Relaxed structures from a DFT study of these cases:
- C on Ga's site with added H near the interface of Si3N4 on the polar faces of GaN
- C on Ga's site near the interface of Si3N4 on the polar faces of GaN

They can include metastable forms and reference structures, such as a clean host or a free molecule. Learned potentials proposed many of the starting structures, and made any amorphous part.

A periodic cell (CGa74H22N146Si50, charge +2), relaxed in r2SCAN:
293
Lattice="11.4786 0 0 -0.4415 11.4701 0 -0.2932 -0.2245 23.9293" pbc="T T T"
H 7.165 10.304 0.014
N 10.154 1.232 0.437
N 0.027 6.616 0.54
N 9.18 4.396 0.688
N 6.987 1.964 0.815
N 3.834 2.709 0.842
N 0.757 3.558 0.838
N 6.122 4.975 0.765
N 2.163 8.847 0.812
N 10.526 9.627 0.762
N 4.296 11.09 0.783
N 1.68 0.433 0.86
N 3.052 5.763 0.878
N 8.282 7.341 0.911
N 5.249 8.07 0.882
N 7.392 10.398 0.996
Ga 8.735 2.495 1.231
Ga 0.39 1.678 1.341
Ga 1.776 7.019 1.335
Ga 10.116 7.817 1.288
Ga 0.836 10.173 1.339
Ga 9.207 10.973 1.256
Ga 6.514 0.272 1.439
Ga 3.374 0.9 1.442
Ga 5.681 3.171 1.399
Ga 10.944 4.864 1.407
Ga 7.835 5.545 1.445
Ga 4.748 6.253 1.399
Ga 2.574 4.071 1.457
Ga 6.983 8.607 1.53
Ga 3.911 9.336 1.47
N 0.349 1.734 3.341
N 8.791 2.494 3.273
N 10.96 4.816 3.34
N 1.685 7.075 3.338
N 10.085 7.816 3.268
N 0.81 10.11 3.338
N 9.195 10.938 3.257
N 6.519 0.192 3.403
N 3.468 0.942 3.411
N 5.646 3.252 3.374
N 2.562 3.989 3.412
N 7.864 5.531 3.375
N 4.807 6.31 3.382
N 6.985 8.604 3.447
N 3.902 9.361 3.4
Ga 10.5 9.627 3.837
Ga 1.677 0.445 3.937
Ga 7.007 1.99 3.944
Ga 10.084 1.226 3.959
Ga 3.897 2.728 4.022
Ga 0.797 3.502 3.989
Ga 9.202 4.253 3.97
Ga 6.091 5.021 4.008
Ga 3.019 5.794 3.959
Ga -0.059 6.587 3.969
Ga 8.325 7.317 3.967
Ga 5.212 8.075 4.039
Ga 2.122 8.842 3.967
Ga 7.436 10.417 3.963
Ga 4.336 11.15 4.047
N 10.484 9.61 5.796
N 7.013 1.974 5.932
N 9.21 4.254 5.936
N 3.01 5.798 5.94
N -0.078 6.575 5.946
N 8.309 7.329 5.934
N 2.119 8.856 5.943
N 7.442 10.397 5.943
N 1.681 0.424 5.974
N 10.105 1.193 5.966
N 3.898 2.733 5.987
N 0.804 3.499 5.964
N 6.106 5.029 5.96
N 5.197 8.097 5.985
N 4.341 11.155 6.008
Ga 10.068 7.855 6.431
Ga 0.753 10.094 6.387
Ga 7.876 5.533 6.55
Ga 9.21 10.871 6.472
Ga 6.563 0.203 6.596
Ga 3.449 0.958 6.609
Ga 0.391 1.722 6.608
Ga 8.767 2.469 6.582
Ga 5.681 3.237 6.579
Ga 2.578 4.02 6.593
Ga 10.968 4.781 6.574
Ga 4.773 6.294 6.588
Ga 1.707 7.07 6.567
Ga 6.97 8.614 6.555
Ga 3.872 9.375 6.604
N 8.828 2.418 8.54
N 5.728 3.251 8.535
N 10.978 4.865 8.53
N 7.922 5.592 8.49
N 4.779 6.297 8.539
N 1.697 7.109 8.515
N 10.079 8.18 8.5
N 6.942 8.619 8.499
N 0.256 9.873 8.487
N 6.618 0.162 8.565
N 3.503 0.994 8.581
N 0.43 1.734 8.609
N 2.584 4.029 8.561
N 3.797 9.393 8.552
C 10.374 9.52 8.62
N 9.434 10.555 8.551
H 0.235 10.873 8.674
Ga 9.215 4.286 9.134
Ga 8.285 7.397 9.133
Ga 10.167 1.164 9.247
Ga 7.033 1.963 9.203
Ga 3.976 2.828 9.232
Ga 6.152 5.048 9.161
Ga 3.013 5.815 9.209
Ga -0.055 6.674 9.15
Ga 5.179 8.092 9.151
Ga 7.478 10.322 9.224
Ga 4.357 11.139 9.21
Ga 0.824 3.61 9.258
Ga 2.087 8.821 9.278
Ga 1.884 0.884 9.52
N 9.204 4.351 11.042
N -0.081 6.697 11.041
N 8.375 7.415 11.021
N 10.073 1.237 11.142
N 6.155 5.019 11.1
N 2.996 5.84 11.143
N 5.24 8.078 11.073
N 4.299 11.12 11.132
N 7.006 1.978 11.154
N 3.918 2.79 11.178
N 0.824 3.564 11.237
N 2.124 8.89 11.187
N 7.471 10.41 11.16
N 1.757 0.503 11.343
N 10.589 9.826 11.58
Ga 6.516 0.17 11.738
Ga 8.784 2.574 11.706
Ga 10.949 4.92 11.661
Ga 7.892 5.653 11.719
Ga 4.8 6.275 11.716
Ga 7.007 8.603 11.72
Ga 5.699 3.25 11.799
Ga 1.66 7.088 11.836
Ga 10.111 8.014 11.769
Ga 3.931 9.31 11.783
Ga 3.558 1.001 11.944
Ga 0.327 1.76 11.91
Ga 2.61 4.087 11.945
Ga 9.178 10.99 11.962
Ga 0.893 10.129 12.108
H 0.19 1.537 13.428
H 3.76 1.155 13.502
N 8.966 2.946 13.548
N 6.125 0.021 13.56
N 10.809 5.197 13.581
N 8.079 5.762 13.626
N 5.014 6.11 13.6
N 6.993 8.271 13.589
N 1.401 7.149 13.741
N 9.991 7.781 13.653
N 4.071 8.69 13.744
N 2.96 4.281 13.804
N 5.598 3.151 13.866
N 9.033 0.009 13.966
H -0.004 4.522 13.996
N 1.624 9.84 13.99
H 6.566 3.409 14.101
Si 9.16 4.571 14.083
H 4.272 9.62 14.144
Si 8.405 7.405 14.167
Si 5.503 7.614 14.204
Si -0.215 6.833 14.285
Si 4.566 4.658 14.368
H 0.465 2.655 14.482
Si 2.397 8.344 14.504
H 9.335 10.977 14.509
Si 5.626 1.345 14.609
Si 6.973 11.187 14.646
Si 8.85 1.723 14.732
N 0.562 3.413 15.159
N 7.27 1.39 15.305
Si 2.186 3.91 15.281
Si 0.912 10.604 15.275
N 1.529 0.814 15.51
N 9.215 4.328 15.747
N 10.684 10.643 15.684
N 3.385 2.74 15.846
N 4.67 0.461 15.909
N 10.114 1.842 15.918
N 5.698 7.651 15.909
N 8.467 7.845 15.868
N 6.595 10.171 15.935
N -0.377 6.781 16.027
N 4.721 4.835 16.093
Si 10.626 3.465 16.186
N 2.814 8.038 16.18
Si -0.093 0.802 16.296
Si 3.031 1.18 16.285
H 9.034 5.108 16.365
N 1.964 5.259 16.404
Si 7.045 8.584 16.455
Si 9.81 7.577 16.908
Si 4.384 7.925 16.914
N 1.298 10.03 16.911
Si 5.278 10.862 16.933
Si 4.552 3.342 16.991
H 6.443 2.068 17.085
Si 3.458 5.394 17.213
Si 0.512 5.749 17.167
Si -0.358 10.191 17.307
N 4.255 9.575 17.538
N 11.083 4.209 17.626
Si 2.519 9.166 17.618
N 5.706 2.361 17.732
H 6.815 6.037 17.845
N 2.601 1.351 17.93
N 10.307 8.909 17.946
N -0.138 0.311 18.012
N 9.403 6.426 18.097
N 4.077 6.696 18.112
N 6.86 0.115 18.181
N 3.504 3.999 18.203
N 7.088 8.761 18.163
H 2.057 0.608 18.342
N 0.613 6.744 18.6
H 8.744 2.137 18.664
Si 7.931 5.984 18.802
Si 2.678 2.728 18.94
Si 7.378 10.354 18.89
N 9.647 2.2 19.127
Si 10.068 3.88 19.063
Si 5.921 1.267 19.162
N 8.361 4.419 19.346
N 2.117 8.844 19.348
Si 10.364 0.678 19.42
Si 10.572 6.505 19.38
N 8.985 10.664 19.511
Si 6.506 8.118 19.728
Si 10.117 9.289 19.652
Si 4.284 6.271 19.837
N 4.984 -0.074 19.962
N 1.304 3.021 19.969
Si 1.614 7.263 19.951
N 3.816 2.295 20.127
N 10.935 4.972 20.088
N 5.434 4.895 20.181
N 2.573 5.853 20.281
N 7.502 6.854 20.256
N 9.905 7.764 20.327
N 4.899 7.918 20.286
N 6.645 9.747 20.328
N 6.405 2.465 20.383
Si 7.118 4.03 20.441
N 2.147 0.312 20.512
Si 1.135 4.648 20.614
N -0.023 9.881 20.609
Si 1.722 10.058 20.592
Si 3.78 0.735 20.798
Si 4.9 3.36 20.761
Si 4.786 9.726 20.811
N 10.992 0.932 21.137
Si 1.135 1.591 21.053
H -0.383 10.695 21.122
Si 8.697 7.369 21.474
H 0.169 8.228 21.53
N 0.711 7.364 21.573
N 3.141 9.867 21.689
Si 7.267 10.088 21.922
N 8.366 0.282 22.144
N 7.362 4.297 22.183
N 0.783 4.822 22.328
N 8.212 8.741 22.337
N 4.514 3.633 22.421
N 9.547 6.021 22.37
N 5.536 10.141 22.418
H 7.556 0.834 22.452
N 4.079 0.935 22.479
Si 9.803 1.26 22.478
N 1.673 2.289 22.544
N 10.12 3.032 22.522
H 5.493 6.124 22.575
Si -0.162 6.227 22.635
Si 8.968 4.393 22.832
Si 5.783 4.721 22.937
Si 3.426 2.401 23.043
Si 0.381 3.346 23.037
Si 4.052 10.822 22.954
H 1.936 8.615 23.719
H 10.157 9.384 23.668
H 7.92 7.266 23.828
H 4.991 7.897 23.791

A periodic cell (CGa74H22N146Si50, charge +1, net moment 1 μB), relaxed in r2SCAN:
293
Lattice="11.4786 0 0 -0.4415 11.4701 0 -0.2932 -0.2245 23.9293" pbc="T T T"
H 7.187 10.301 0.016
N 10.158 1.235 0.436
N 0.033 6.625 0.539
N 9.183 4.403 0.687
N 1.687 0.439 0.834
N 6.989 1.968 0.804
N 3.838 2.714 0.841
N 0.761 3.566 0.836
N 6.129 4.98 0.767
N 2.17 8.854 0.813
N 10.534 9.634 0.76
N 4.301 11.092 0.783
N 3.057 5.773 0.87
N 8.293 7.35 0.916
N 5.258 8.076 0.89
N 7.402 10.402 0.998
Ga 8.736 2.5 1.242
Ga 0.4 1.68 1.346
Ga 10.127 7.832 1.312
Ga 0.843 10.182 1.347
Ga 9.219 10.974 1.275
Ga 6.523 0.276 1.446
Ga 3.373 0.902 1.449
Ga 5.688 3.173 1.408
Ga 10.949 4.872 1.413
Ga 4.752 6.26 1.411
Ga 1.783 7.028 1.351
Ga 2.581 4.082 1.463
Ga 7.843 5.556 1.456
Ga 6.992 8.613 1.546
Ga 3.915 9.339 1.484
N 0.354 1.743 3.33
N 8.793 2.505 3.268
N 10.965 4.83 3.338
N 1.692 7.089 3.342
N 10.099 7.836 3.278
N 0.82 10.124 3.327
N 9.209 10.943 3.261
N 6.529 0.198 3.402
N 3.474 0.947 3.405
N 5.651 3.26 3.374
N 2.568 4 3.41
N 7.872 5.546 3.38
N 4.814 6.317 3.387
N 3.908 9.365 3.408
N 6.997 8.612 3.456
Ga 10.525 9.646 3.885
Ga 1.679 0.45 3.96
Ga 10.089 1.235 3.965
Ga 7.011 1.996 3.954
Ga 3.899 2.732 4.027
Ga 0.8 3.51 3.991
Ga 9.209 4.264 3.977
Ga 6.1 5.029 4.019
Ga 3.023 5.806 3.971
Ga -0.054 6.602 3.989
Ga 8.346 7.333 3.993
Ga 2.119 8.862 3.995
Ga 7.454 10.427 3.981
Ga 5.223 8.084 4.051
Ga 4.343 11.157 4.053
N 10.522 9.645 5.827
N 10.096 1.214 5.944
N 7.011 1.983 5.932
N 9.214 4.268 5.937
N 3.018 5.807 5.943
N -0.071 6.59 5.949
N 8.339 7.347 5.947
N 7.461 10.41 5.947
N 1.681 0.453 5.95
N 3.899 2.736 5.985
N 0.803 3.515 5.955
N 6.117 5.033 5.968
N 5.216 8.101 5.994
N 2.118 8.88 5.956
N 4.348 11.158 6.005
Ga 10.104 7.905 6.51
Ga 0.768 10.141 6.533
Ga 9.238 10.887 6.528
Ga 6.572 0.203 6.594
Ga 3.44 0.955 6.614
Ga 0.378 1.735 6.606
Ga 8.768 2.48 6.579
Ga 5.675 3.239 6.588
Ga 2.576 4.025 6.591
Ga 10.976 4.8 6.581
Ga 7.889 5.555 6.557
Ga 4.781 6.3 6.592
Ga 1.71 7.088 6.576
Ga 6.995 8.627 6.561
Ga 3.877 9.375 6.606
N 8.801 2.433 8.54
N 5.677 3.226 8.544
N 10.986 4.866 8.538
N 7.926 5.605 8.5
N 4.787 6.292 8.541
N 1.713 7.1 8.523
N 10.177 8.223 8.494
N 6.98 8.632 8.511
N 0.458 10.05 8.548
N 9.468 10.659 8.531
N 6.615 0.158 8.565
N 3.402 0.913 8.577
N 0.389 1.742 8.586
N 2.577 4.021 8.552
N 3.811 9.365 8.553
C 10.526 9.64 8.785
Ga 9.222 4.288 9.118
Ga 6.143 5.03 9.148
Ga -0.058 6.698 9.132
Ga 8.363 7.429 9.112
Ga 5.2 8.091 9.135
Ga 10.141 1.143 9.201
Ga 7.011 1.964 9.187
Ga 3.884 2.734 9.207
Ga 0.829 3.545 9.234
Ga 3.012 5.804 9.196
Ga 2.032 8.865 9.233
Ga 7.528 10.349 9.205
Ga 4.332 11.128 9.173
Ga 1.627 0.403 9.279
H 10.644 9.971 10.675
N 9.206 4.344 11.038
N -0.073 6.683 11.045
N 8.38 7.409 11.02
N 10.065 1.216 11.132
N 7.001 1.966 11.15
N 6.151 4.998 11.096
N 3 5.819 11.141
N 5.25 8.058 11.067
N 4.292 11.098 11.104
N 1.709 0.413 11.246
N 3.898 2.765 11.157
N 0.825 3.542 11.226
N 2.12 8.867 11.185
N 7.469 10.404 11.168
Ga 10.963 4.892 11.638
Ga 6.485 0.162 11.713
Ga 8.783 2.568 11.684
Ga 7.885 5.636 11.698
Ga 4.8 6.258 11.702
Ga 7.006 8.593 11.707
Ga 3.933 9.288 11.741
N 10.573 9.809 11.697
Ga 3.49 0.971 11.84
Ga 0.356 1.718 11.843
Ga 5.673 3.225 11.765
Ga 1.673 7.07 11.822
Ga 10.097 7.919 11.785
Ga 2.606 4.062 11.923
Ga 9.091 11.055 12.026
Ga 0.994 10.14 12.151
H 3.693 1.093 13.417
H 0.228 1.513 13.378
N 6.12 0.018 13.549
N 8.962 2.94 13.539
N 10.809 5.196 13.571
N 8.086 5.764 13.614
N 5.017 6.101 13.594
N 6.992 8.27 13.587
N 1.402 7.141 13.74
N 9.995 7.792 13.665
N 4.066 8.677 13.737
N 2.953 4.278 13.794
N 5.581 3.134 13.856
N 9.033 -0.002 13.976
H -0.002 4.522 13.983
N 1.616 9.827 14.009
H 6.553 3.39 14.073
Si 9.163 4.566 14.066
H 4.267 9.614 14.121
Si 8.399 7.4 14.164
Si 5.5 7.607 14.194
Si -0.21 6.825 14.284
Si 4.559 4.649 14.355
H 0.457 2.651 14.459
Si 2.403 8.327 14.501
H 9.332 10.974 14.537
Si 5.615 1.343 14.593
Si 6.958 11.184 14.641
Si 8.84 1.732 14.732
N 0.558 3.4 15.148
N 7.263 1.385 15.299
Si 2.181 3.904 15.267
Si 0.907 10.599 15.288
N 1.524 0.806 15.516
N 9.213 4.323 15.733
N 10.677 10.641 15.687
N 3.378 2.736 15.841
N 4.664 0.458 15.903
N 10.106 1.838 15.918
N 5.694 7.648 15.903
N 8.464 7.841 15.866
N 6.592 10.169 15.933
N -0.38 6.777 16.026
N 4.715 4.83 16.084
Si 10.624 3.462 16.176
N 2.81 8.032 16.18
Si -0.098 0.803 16.298
Si 3.029 1.177 16.282
H 9.03 5.103 16.351
N 1.958 5.252 16.397
Si 7.04 8.581 16.451
Si 9.807 7.573 16.906
Si 4.382 7.921 16.91
N 1.29 10.021 16.917
Si 5.273 10.861 16.929
Si 4.546 3.339 16.983
H 6.435 2.063 17.078
Si 3.454 5.39 17.204
Si 0.509 5.744 17.164
Si -0.366 10.191 17.313
N 4.25 9.572 17.534
N 11.078 4.204 17.618
Si 2.516 9.159 17.619
N 5.7 2.358 17.726
H 6.815 6.037 17.841
N 2.601 1.349 17.928
N 10.3 8.906 17.945
N -0.142 0.311 18.013
N 9.402 6.423 18.095
N 4.074 6.691 18.106
N 6.856 0.115 18.178
N 3.5 3.997 18.196
N 7.085 8.761 18.159
H 2.062 0.604 18.343
N 0.611 6.741 18.596
H 8.737 2.133 18.671
Si 7.929 5.982 18.8
Si 2.678 2.726 18.938
Si 7.373 10.354 18.888
N 9.645 2.198 19.125
Si 10.064 3.878 19.058
Si 5.914 1.269 19.16
N 8.358 4.417 19.341
N 2.115 8.84 19.347
Si 10.362 0.678 19.427
Si 10.572 6.503 19.379
N 8.981 10.664 19.509
Si 6.505 8.117 19.727
Si 10.111 9.287 19.653
Si 4.283 6.268 19.832
N 4.98 -0.075 19.957
N 1.303 3.02 19.965
Si 1.611 7.259 19.951
N 3.821 2.292 20.12
N 10.934 4.968 20.081
N 5.433 4.893 20.173
N 2.571 5.851 20.277
N 7.502 6.853 20.252
N 9.904 7.761 20.324
N 4.897 7.915 20.28
N 6.642 9.746 20.324
N 6.406 2.465 20.377
Si 7.119 4.03 20.442
N 2.146 0.312 20.51
Si 1.132 4.645 20.614
N -0.025 9.882 20.603
Si 1.721 10.057 20.592
Si 3.779 0.733 20.799
Si 4.9 3.36 20.761
Si 4.783 9.728 20.811
N 10.992 0.931 21.138
Si 1.134 1.591 21.055
H -0.385 10.697 21.116
Si 8.697 7.366 21.474
H 0.17 8.227 21.526
N 0.71 7.363 21.568
N 3.14 9.87 21.685
Si 7.265 10.09 21.922
N 8.365 0.283 22.144
N 7.364 4.298 22.18
N 0.781 4.825 22.324
N 8.211 8.742 22.325
N 4.517 3.633 22.418
N 9.549 6.021 22.366
N 5.534 10.141 22.412
H 7.561 0.826 22.481
N 4.08 0.936 22.476
Si 9.803 1.259 22.493
N 1.677 2.296 22.539
N 10.122 3.033 22.519
H 5.496 6.12 22.569
Si -0.16 6.231 22.645
Si 8.97 4.393 22.837
Si 5.786 4.72 22.944
Si 3.428 2.402 23.047
Si 0.382 3.349 23.041
Si 4.053 10.824 22.961
H 1.946 8.619 23.721
H 10.164 9.39 23.667
H 7.933 7.275 23.835
H 5.001 7.904 23.799

A periodic cell (CGa74H22N146Si50), relaxed in r2SCAN:
293
Lattice="11.4786 0 0 -0.4415 11.4701 0 -0.2932 -0.2245 23.9293" pbc="T T T"
H 7.184 10.302 0.014
N 10.159 1.236 0.435
N 0.034 6.625 0.54
N 9.183 4.404 0.687
N 1.688 0.44 0.827
N 6.99 1.969 0.8
N 3.838 2.715 0.842
N 0.762 3.567 0.837
N 6.13 4.98 0.768
N 2.172 8.854 0.81
N 10.536 9.635 0.755
N 4.301 11.093 0.784
N 3.059 5.774 0.866
N 8.293 7.352 0.914
N 5.259 8.077 0.889
N 7.403 10.403 0.996
Ga 8.736 2.501 1.247
Ga 0.402 1.68 1.35
Ga 10.128 7.834 1.312
Ga 0.846 10.184 1.346
Ga 9.22 10.975 1.276
Ga 6.524 0.278 1.448
Ga 5.689 3.174 1.411
Ga 10.95 4.873 1.417
Ga 4.752 6.261 1.415
Ga 1.785 7.03 1.354
Ga 3.373 0.904 1.452
Ga 2.582 4.085 1.466
Ga 7.843 5.558 1.458
Ga 6.993 8.614 1.548
Ga 3.916 9.34 1.487
N 0.357 1.745 3.328
N 8.794 2.509 3.267
N 10.966 4.832 3.337
N 1.694 7.092 3.34
N 10.101 7.838 3.272
N 0.825 10.127 3.319
N 9.21 10.948 3.254
N 6.531 0.201 3.401
N 3.475 0.951 3.404
N 5.653 3.264 3.374
N 2.57 4.004 3.41
N 7.873 5.549 3.379
N 4.816 6.32 3.387
N 3.91 9.368 3.407
N 6.998 8.615 3.454
Ga 10.528 9.65 3.882
Ga 1.681 0.451 3.968
Ga 10.091 1.237 3.97
Ga 7.013 2 3.96
Ga 3.9 2.736 4.032
Ga 0.801 3.513 3.996
Ga 9.21 4.269 3.983
Ga 6.102 5.033 4.025
Ga 3.023 5.811 3.98
Ga -0.052 6.606 3.994
Ga 8.349 7.337 3.997
Ga 2.119 8.866 4.001
Ga 7.456 10.431 3.987
Ga 5.226 8.088 4.057
Ga 4.345 11.16 4.056
N 10.525 9.651 5.809
N 1.683 0.457 5.947
N 10.097 1.219 5.938
N 7.012 1.989 5.932
N 9.216 4.275 5.937
N 3.019 5.815 5.946
N -0.069 6.596 5.944
N 8.342 7.352 5.943
N 7.463 10.416 5.943
N 3.901 2.743 5.985
N 0.805 3.521 5.955
N 6.119 5.039 5.97
N 5.22 8.107 5.994
N 2.12 8.886 5.954
N 4.35 11.164 6.003
Ga 10.108 7.917 6.517
Ga 0.764 10.145 6.546
Ga 9.246 10.887 6.536
Ga 6.575 0.207 6.599
Ga 3.44 0.96 6.621
Ga 0.379 1.738 6.613
Ga 8.772 2.485 6.584
Ga 5.677 3.245 6.596
Ga 2.576 4.031 6.599
Ga 10.978 4.809 6.588
Ga 7.893 5.564 6.565
Ga 4.782 6.308 6.601
Ga 1.708 7.097 6.585
Ga 7.001 8.632 6.57
Ga 3.878 9.38 6.613
N 8.8 2.444 8.538
N 5.679 3.236 8.547
N 10.987 4.872 8.541
N 7.926 5.612 8.505
N 4.788 6.302 8.546
N 1.71 7.11 8.528
N 10.172 8.198 8.457
N 6.987 8.637 8.515
N 0.493 10.068 8.511
N 9.447 10.691 8.493
N 6.614 0.168 8.563
N 3.408 0.924 8.578
N 0.392 1.748 8.585
N 2.579 4.031 8.554
N 3.818 9.372 8.556
C 10.529 9.645 8.89
Ga 9.222 4.294 9.126
Ga -0.069 6.712 9.143
Ga 8.38 7.437 9.126
Ga 5.208 8.103 9.146
Ga 10.14 1.141 9.202
Ga 7.014 1.971 9.192
Ga 3.885 2.742 9.213
Ga 0.828 3.55 9.239
Ga 6.145 5.04 9.155
Ga 3.008 5.817 9.205
Ga 2.03 8.884 9.239
Ga 7.539 10.362 9.206
Ga 4.335 11.137 9.179
Ga 1.629 0.4 9.288
H 10.526 9.656 9.977
N 9.205 4.35 11.044
N 8.394 7.424 11.035
N 10.069 1.238 11.127
N 6.155 5.012 11.098
N 2.999 5.833 11.147
N -0.081 6.706 11.057
N 5.253 8.071 11.077
N 4.302 11.108 11.108
N 7.003 1.974 11.153
N 3.902 2.779 11.162
N 0.825 3.56 11.223
N 2.117 8.884 11.189
N 7.481 10.414 11.165
N 1.726 0.439 11.251
Ga 10.961 4.914 11.637
Ga 6.505 0.162 11.716
Ga 8.79 2.567 11.691
Ga 7.894 5.653 11.702
Ga 4.802 6.27 11.704
Ga 7.019 8.607 11.713
Ga 3.923 9.3 11.748
Ga 3.499 0.978 11.84
Ga 0.358 1.726 11.836
Ga 5.679 3.237 11.766
Ga 1.665 7.092 11.825
Ga 10.116 8.002 11.826
N 10.576 9.828 11.832
Ga 2.602 4.074 11.921
Ga 9.168 11.019 11.987
Ga 0.915 10.147 12.13
H 3.764 1.125 13.426
H 0.231 1.548 13.375
N 6.113 0.003 13.549
N 8.954 2.933 13.548
N 10.811 5.175 13.577
N 8.066 5.742 13.624
N 5.009 6.1 13.599
N 6.993 8.258 13.596
N 9.984 7.734 13.699
N 4.07 8.672 13.744
N 2.948 4.271 13.799
N 1.402 7.138 13.751
N 5.577 3.139 13.852
N 9.012 0.017 13.987
H -0.006 4.49 13.972
N 1.647 9.834 14.021
H 6.548 3.389 14.079
Si 9.157 4.556 14.069
H 4.269 9.611 14.125
Si 8.393 7.375 14.175
Si 5.499 7.604 14.195
Si -0.208 6.802 14.294
Si 4.557 4.646 14.352
H 0.455 2.643 14.469
Si 2.401 8.333 14.504
H 9.317 10.974 14.509
Si 5.588 1.332 14.574
Si 6.952 11.187 14.645
Si 8.825 1.719 14.734
N 0.557 3.385 15.166
N 7.235 1.389 15.3
Si 2.179 3.896 15.271
Si 0.909 10.589 15.285
N 1.515 0.801 15.521
N 9.214 4.322 15.74
N 10.678 10.629 15.695
N 3.375 2.727 15.847
N 4.652 0.446 15.907
N 10.092 1.832 15.929
N 5.691 7.641 15.909
N 8.456 7.824 15.882
N 6.586 10.165 15.936
N -0.376 6.763 16.042
N 4.714 4.822 16.086
Si 10.619 3.453 16.182
N 2.809 8.023 16.192
Si -0.108 0.793 16.293
Si 3.02 1.167 16.284
H 9.039 5.11 16.35
N 1.959 5.24 16.408
Si 7.036 8.576 16.451
Si 9.808 7.565 16.908
Si 4.38 7.915 16.913
N 1.294 10.025 16.93
Si 5.267 10.854 16.925
Si 4.545 3.33 16.982
H 6.421 2.043 17.065
Si 3.457 5.383 17.206
Si 0.509 5.734 17.173
Si -0.362 10.186 17.316
N 4.252 9.565 17.545
N 11.075 4.194 17.627
Si 2.516 9.154 17.62
N 5.699 2.349 17.726
H 6.814 6.034 17.848
N 2.597 1.343 17.934
N -0.147 0.306 18.017
N 10.304 8.9 17.951
N 9.402 6.42 18.105
N 4.078 6.682 18.112
N 6.857 0.109 18.18
N 3.505 3.99 18.201
N 7.083 8.756 18.164
H 2.041 0.606 18.339
H 8.751 2.126 18.639
N 0.613 6.731 18.608
Si 7.93 5.979 18.805
Si 2.675 2.722 18.939
Si 7.372 10.348 18.889
N 9.637 2.192 19.135
Si 10.062 3.872 19.063
Si 5.92 1.264 19.156
N 8.356 4.413 19.346
Si 10.36 0.673 19.427
Si 10.571 6.498 19.385
N 2.116 8.834 19.354
N 8.98 10.657 19.515
Si 6.503 8.114 19.729
Si 10.113 9.283 19.654
Si 4.283 6.264 19.834
N 4.98 -0.075 19.96
N 1.299 3.017 19.966
Si 1.613 7.255 19.957
N 3.809 2.294 20.132
N 10.929 4.962 20.089
N 5.434 4.891 20.178
N 2.573 5.846 20.285
N 7.501 6.851 20.258
N 9.907 7.758 20.331
N 4.897 7.912 20.286
N 6.64 9.744 20.327
N 6.401 2.461 20.378
Si 7.117 4.024 20.444
N 2.145 0.308 20.516
Si 1.129 4.641 20.616
N -0.025 9.878 20.608
Si 1.721 10.053 20.593
Si 3.777 0.733 20.801
Si 4.897 3.357 20.762
Si 4.783 9.727 20.812
N 10.99 0.928 21.141
Si 1.132 1.589 21.056
H -0.384 10.693 21.12
Si 8.697 7.365 21.477
H 0.172 8.225 21.532
N 0.712 7.361 21.575
N 3.141 9.868 21.689
Si 7.265 10.089 21.922
N 8.365 0.281 22.147
N 7.364 4.293 22.182
N 0.781 4.823 22.327
N 8.21 8.741 22.328
N 4.518 3.632 22.42
N 9.549 6.02 22.37
N 5.533 10.142 22.414
H 7.561 0.823 22.488
N 4.079 0.934 22.478
Si 9.804 1.259 22.495
N 1.676 2.295 22.54
N 10.122 3.032 22.52
H 5.498 6.117 22.569
Si -0.159 6.229 22.649
Si 8.97 4.392 22.839
Si 5.787 4.718 22.945
Si 3.428 2.401 23.048
Si 0.382 3.347 23.043
Si 4.052 10.823 22.963
H 1.95 8.618 23.718
H 10.165 9.391 23.663
H 7.933 7.277 23.833
H 5.002 7.904 23.798
